Task: estimate the PBEsol result for a (1 1 0)-oriented AgLa<sub>2</sub>OP<sub>2</sub> surface (C2/m) (film thickness 12.1 Å).
Answer: valence band maximum below the vacuum level 3.1 eV

Task: estimate the PBEsol result for a (0 0 1)-oriented Co<sub>3</sub>Si surface (Cmcm) (film thickness 7.3 Å).
Answer: density of states N(E) averaged over approximately E<sub>F</sub> ± 0.2 eV 1.135 states/eV per atom, spin polarization ratio near the Fermi energy -38.66 % and maximum site-projected spin moment 1.739 μB

Q: What does r2SCAN give for an arsenic atom occupying a silicon lattice site (site 5 of 8) in CGe<sub>3</sub>Si<sub>8</sub> (P3m1) (site fraction 1/32)?
A: The substitution energy E<sub>sub</sub> is 0.1 eV.

Task: estimate the HSE06 result for a lead atom occupying a tin lattice site in Ag<sub>2</sub>MgSe<sub>4</sub>Sn (I-4) (site fraction 1/4) (remark: doubtful: it includes the strain energy of another functional's geometry).
Answer: substitution energy E<sub>sub</sub> 0.9 eV

Q: What does OFR2 give for a neutral oxygen interstitial in CoGeLaN (P4/nmm) (32 atoms/cell)?
A: The density of states N(E) averaged over approximately E<sub>F</sub> ± 0.4 eV is 0.401 states/eV per atom.

Task: estimate the HSE06 result for a carbon atom occupying a nitrogen lattice site in N<sub>12</sub>P<sub>6</sub>SeZn<sub>4</sub> (I-43m) (site fraction 1/24).
Answer: calculated maximum gap around the Fermi energy 2.845 eV, calculated HOMO-LUMO gap 2.456 eV, total magnetic moment per cell 1 μB and maximum site-projected spin moment 0.446 μB

Task: estimate the MS1 result for a thin (100)-oriented layer of RuSi<sub>2</sub>Ti<sub>2</sub> (~9 Å thick, indexed on the ordered crystal's axes).
Answer: density of states N(E) averaged over approximately E<sub>F</sub> ± 0.2 eV 0.642 states/eV per atom

Q: What does r2SCAN+SOC give for a (10-10)-oriented Nb<sub>3</sub>Pt<sub>2</sub>Ti<sub>4</sub> surface (P-3m1) (film thickness 7.7 Å)?
A: The surface energy σ is 2.5 J m⁻².